elementary step cyclo[C(CH2CH2)CHCHCHCH]* + O* -> cyclo[C(CH2CH)CHCHCHCH]* + OH* on the Ir(100) surface / rev-vdW-DF2 (remark: this method missed its lab check; a lower minimum lies just before the saddle) / activation barrier with respect to the separately adsorbed reactants 0.66 eV
reaction Rh(cod)(Cp)* + H* → Rh(cod)* + CpH* on Rh(211) precovered with 11.2 H per nm², 1.78 nm² cell, cod: 1,5-cyclooctadiene / r²SCAN+rVV10//rev-vdW-DF2 (remark: the same calculation in rev-vdW-DF2 missed its lab check on clean surfaces' barriers; an adsorbate's ring lies on the surface, and has nearly left its metal; the barrier may be too high, as the path starts above the reactants' lowest state; the barrier may be too low, as DFT didn't follow the whole path; DFT didn't follow the whole path; the slab's lower magnetic state isn't used) / activation barrier with respect to the separately adsorbed reactants 1.45 eV
step in which adsorbed Co(CO)4 and adsorbed O react to give adsorbed Co(CO)3 and adsorbed CO2 on Co(0001) / optB88-vdW//rev-vdW-DF2 (remark: the same calculation in rev-vdW-DF2 missed its lab check; a ligand is bound by another atom than usual; a lower path, on which other bonds change too, may exist; only an estimate, as no saddle converged) / activation barrier with respect to the separately adsorbed reactants 2.12 eV
reaction H2* + Cl* → HCl* + H* on Al-terminated Al3Ta(110) precovered with 8.6 Cl per nm², surface cell area 1.4 nm² / RPBE//rev-vdW-DF2 (remark: the surface itself rearranges; an adsorbed state may be short-lived; the layer has a lower arrangement that the search missed; may include a further rebuilding of the surface) / activation barrier with respect to the separately adsorbed reactants 1.96 eV
reaction Ru(dmbd)(CO)3* + O* → Ru(CO)3* + CH3C(CH2)C(CH3)CH2O* on Ru(10-15) precovered with 5.9 O per nm², 1.69 nm² cell, dmbd: 2,3-dimethylbutadiene / optB88-vdW//rev-vdW-DF2 (remark: the same calculation in rev-vdW-DF2 missed its lab check on clean surfaces' barriers; the layer rearranges into a higher form than its reference, and a lower one may exist; the search may have missed a lower arrangement of the layer; only an estimate, as no saddle converged) / activation barrier with respect to the separately adsorbed reactants 1.90 eV
reaction of adsorbed MoBr4 with adsorbed Al to give adsorbed MoBr3 and adsorbed AlBr on Mo(110) pre-covered with 14.3 Al atoms per nm², surface cell area 1.12 nm² / rev-vdW-DF2 (remark: this method missed its lab check on clean surfaces' barriers; it may split as it lands) / activation barrier with respect to the separately adsorbed reactants 0.41 eV
the reaction CH3CH* + O* → CH3C* + OH* on Pt(111) / optB88-vdW//rev-vdW-DF2 (remark: the same calculation in rev-vdW-DF2 missed its lab check; the path may rise further; only an estimate, as no saddle converged) / activation barrier with respect to the separately adsorbed reactants 1.10 eV
reaction Ti(CH3)2Cp2* + H* → Ti(CH3)2(Cp)* + CpH* on Si/Ti-terminated C54-TiSi2(131) (axes a < b < c) / r²SCAN+rVV10//rev-vdW-DF2 (remark: the same calculation in rev-vdW-DF2 missed its lab check; the path may rise further; only an estimate, as no saddle converged) / activation barrier with respect to the separately adsorbed reactants 0.47 eV
the reaction H2O* + Cl* → HCl* + OH* on Al-terminated Ni2Al3(10-11) / RPBE//rev-vdW-DF2 (remark: a lower minimum lies just before the saddle; the top lies below the separated reactants or products) / activation barrier with respect to the separately adsorbed reactants 0.66 eV
the reaction MoCl5* + Si* → MoCl4* + SiCl* on Mo/Si-terminated tetragonal MoSi2(110) / r²SCAN+rVV10//rev-vdW-DF2 (remark: the same calculation in rev-vdW-DF2 missed its lab check) / activation barrier with respect to the separately adsorbed reactants 0.79 eV
elementary step N2H4* + I* → NH2NH* + HI* on β-Mo2N(001) with mixed Mo/N termination / RPBE//rev-vdW-DF2 / activation barrier with respect to the separately adsorbed reactants 1.86 eV
the reaction CuI* + Al* → AlI* + Cu* on Al/Cu-terminated θ-CuAl2(101) / rev-vdW-DF2 (remark: this method missed its lab check) / activation barrier with respect to the separately adsorbed reactants 0.32 eV
the reaction Zr(N(CH3)2)* + H* → Zr* + HN(CH3)2* on Al-terminated D023-ZrAl3(110) / optB88-vdW//rev-vdW-DF2 (remark: the same calculation in rev-vdW-DF2 missed its lab check) / activation barrier with respect to the separately adsorbed reactants 2.17 eV
the reaction Al(CH3)3* + WO2Cl2* → Al(CH3)3Cl* + WO2Cl* on W(110) / RPBE//rev-vdW-DF2 (remark: a pose with a barely broken bond is lower; close to its periodic image, so may depend on the cell's size; only an estimate, as no saddle converged; further bonds break past the saddle) / activation barrier with respect to the separately adsorbed reactants 1.95 eV
MoBr4* + Si* → MoBr3* + SiBr* on Si-terminated Mo5Si3(110) / optB88-vdW//rev-vdW-DF2 (remark: the same calculation in rev-vdW-DF2 missed its lab check; only an estimate, as no saddle converged; the top lies below the separated reactants or products) / activation barrier with respect to the separately adsorbed reactants -0.26 eV
reaction HI* + O* → OH* + I* on Sc/Si-terminated ScSi(010) (axes c < a < b) / optB88-vdW//rev-vdW-DF2 (remark: the same calculation in rev-vdW-DF2 missed its lab check; the top lies below the separated reactants or products) / activation barrier with respect to the separately adsorbed reactants -0.03 eV
reaction HfCp2N* + H* → HfCpN* + CpH* on Hf/N-terminated HfN(100) / r²SCAN+rVV10//rev-vdW-DF2 (remark: the same calculation in rev-vdW-DF2 missed its lab check; an adsorbate's ring lies on the surface, and has nearly left its metal; the saddle is only one stage's, and another may be higher; the barrier may be far too high, as the path may not begin at the reactant's lowest pose; DFT didn't follow the whole path) / activation barrier with respect to the separately adsorbed reactants 2.51 eV
surface step RuO(OH)* + H* → RuO* + H2O* on the Al/Ru-terminated (110) face of RuAl / optB88-vdW//rev-vdW-DF2 (remark: the same calculation in rev-vdW-DF2 missed its lab check; the saddle is only one stage's, and another may be higher; DFT didn't follow the whole path) / activation barrier with respect to the separately adsorbed reactants 1.84 eV
*AlH3 + *NiCl2 → *AlH3Cl + *NiCl on Al-terminated NiAl(100) / r²SCAN+rVV10//rev-vdW-DF2 (remark: the same calculation in rev-vdW-DF2 missed its lab check) / activation barrier with respect to the separately adsorbed reactants 0.64 eV